Calculations on ordered W0.5Mo0.5O3 [Amm2] (under 4.5 GPa) with GGA-PBE (remark: without LO-TO splitting) yield a highest Γ-point phonon frequency of 973 cm⁻¹. Calculations on CuCrTe2 [P-3m1] with PET-OMat-S (machine-learned potential) (remark: without LO-TO splitting) yield a highest Γ-point phonon frequency of 184 cm⁻¹.